First-principles data

formula	symmetry	measured	theory	site magnetic moment (max.) [Bohr magnetons]	saturation magnetisation μ_0M_s [T]	Fermi-level spin polarization magnitude [%]	magnetic energy difference ΔE = E_other − EFM (lowest-energy other order) [meV per magnetic atom]
FeSi	No. 191	FeSi (phase not stated): saturation moment per atom 0.1 μB (5 K, disordered alloy, per Fe atom, magnetisation measurements)	r2SCAN	1.67	0.00	0.00	-22.1